DFT-PBE run on CrMo2O6 in P42/mnm finished: largest atomic magnetic moment = 1.98 Bohr magnetons, μ_0M_s = 0.00 T, Fermi-level spin polarization magnitude = 0.0 %, lowest energy among non-FM spin configurations, referenced to FM = -14.7 meV per magnetic atom